{"compound": "non-crystalline Si₃N₄ with 4.3 surface NH₂ and 4.3 surface NH per square nanometer", "system": "reaction [C2H3O2]* + Ru(EtCp)2 → EtCp* + [C2H3O2]Ru(EtCp) (Ru(EtCp)2 = bis(ethylcyclopentadienyl)ruthenium) at a full inhibitor layer of acetic acid (bound by AcOH + NH2* → C2H3O2* + NH3; 4.3 per nm²), 1.16 nm² supercell, gas pressure 10 Pa", "method": "transition-state theory on ωB97M-V//r2SCAN+rVV10", "remark": "not checked against measurements; from a constrained structure, not a true saddle; its edge-sharing tetrahedra may be unusually reactive; one patch of a glass that a learned potential made; the final products' energy is unknown; the slab has a lower form; with estimated vibrations", "log10 of the net rate per site in s⁻¹, ignoring competing reactions (150 °C)": -61.4, "log10 of the net rate per site in s⁻¹, ignoring competing reactions (250 °C)": -49.9, "log10 of the net rate per site in s⁻¹, ignoring competing reactions (350 °C)": -42.1}